| crystal | system | theory | remark | result |
|---|---|---|---|---|
| InP (001) (clean, 2x4 mixed-dimer reconstruction) | neutral Mg atom on In's site, periodic surface cell, 2.77 nm² | rev-vdW-DF2//r2SCAN+rVV10 | r2SCAN+rVV10 missed its lab check | E<sub>seg</sub>(6→surface), negative = favourable 0.27 eV; segregation energy from the sixth atomic layer to the second atomic layer (a fourfold site next to one cation) (negative if favourable) -0.04 eV; segregation energy from the sixth atomic layer to the second atomic layer (a fourfold site next to two cations) (negative if favourable) 0.13 eV; segregation energy from the sixth atomic layer to the second atomic layer (a threefold site next to one cation) (negative if favourable) -0.09 eV; segregation energy from the sixth to the fourth atomic layer, negative if favourable -0.20 eV |
| low-density amorphous InGaZnO<sub>4</sub> (4.75 g/cm³) | O atom (bonded to 1 In, 1 Ga and 1 Zn at 1.84 to 2.12 Å), quenched structure 8, no defects | r2SCAN with semicore states | such values missed their lab check; a learned potential made the glass | nuclear quadrupole coupling constant C_Q of ¹⁷O -4.16 MHz |
| CH<sub>3</sub>CCC(CH<sub>3</sub>)O* → CH<sub>3</sub>C(O)CCCH<sub>2</sub>* + H* on Ru/Si-terminated RuSi(110) with the CsCl structure | - | harmonic transition-state theory on rev-vdW-DF2 | this method missed its lab check on barriers | log10 of the forward rate constant in s⁻¹ at 200 °C 6.2; log10 of the forward rate constant in s⁻¹ at 300 °C 7.3; log10 of the forward rate constant in s⁻¹ at 400 °C 8.1; base-10 logarithm of the per-site reverse rate constant in s⁻¹ at 300 °C and unit coverages 9.4; reactive sticking coefficient at 300 °C (log10) 0.0 |
| gaseous MeC≡CMe | name: 2-butyne | binary-encounter-Bethe (BEB) theory on Hartree-Fock orbitals with an ωB97M-V threshold | not checked against measurements | electron ionization (EI) cross-section peak energy 72 eV |